According to DFT-PBEsol, Sn3InN (Pm-3m) has a lowest Γ-point phonon frequency excluding acoustic modes (imaginary reported as negative) of -169.7 1/cm. According to DFT-r2SCAN, CdZn4Te5 (P3m1) (-2% biaxial strain in the (0001) plane) has a lowest Γ-point phonon frequency excluding acoustic modes (imaginary reported as negative) of 15.31 1/cm, an average ε∞ of 7.660 and a long-wavelength index of refraction (isotropic average) of 2.768. According to DFT-r2SCAN, AlGaTe3 (Cc) (-1% biaxial strain in the (100) plane) has a lowest Γ-point phonon frequency excluding acoustic modes (imaginary reported as negative) of 37.82 1/cm. At the HISS level, L12 AuPd3 (Pm-3m) shows a lowest Γ-point phonon frequency excluding acoustic modes (imaginary reported as negative) of 123.6 1/cm. At the DFT-PBEsol level, Al4NPAs2 (P-42m) shows a lowest Γ-point phonon frequency excluding acoustic modes (imaginary reported as negative) of 101.3 1/cm. According to DFT-HSE06, Cd2B (P-3m1) has a lowest Γ-point phonon frequency excluding acoustic modes (imaginary reported as negative) of 34.82 1/cm. At the DFT-r2SCAN level, InAl2BP4 (R3m) shows a lowest Γ-point phonon frequency excluding acoustic modes (imaginary reported as negative) of 60.42 1/cm. At the PET-OMat-S (machine-learned potential) level, KLaSe2 (R-3m) (on the lattice of KSmSe2) shows a lowest Γ-point phonon frequency excluding acoustic modes (imaginary reported as negative) of 96.75 1/cm. According to DFT-r2SCAN, Zr2ZnN (Cmcm) has a lowest Γ-point phonon frequency excluding acoustic modes (imaginary reported as negative) of 108.3 1/cm. According to DFT-r2SCAN, GaAl3N2P2 (P3m1) has a lowest Γ-point phonon frequency excluding acoustic modes (imaginary reported as negative) of 84.97 1/cm. At the PET-OMat-S (machine-learned potential) level, KIrS2 (R-3m) shows a lowest Γ-point phonon frequency excluding acoustic modes (imaginary reported as negative) of -82.06 1/cm. According to MACE-MPA-0 (machine-learned potential), Sr2IrPtN2 (Pmmm) has a lowest Γ-point phonon frequency excluding acoustic modes (imaginary reported as negative) of 40.56 1/cm.